SevenNet-l3i5 (machine-learned potential) gives Pt2Pd3Ni3 (space group Pmmm) a formation energy of -0.03 eV per atom.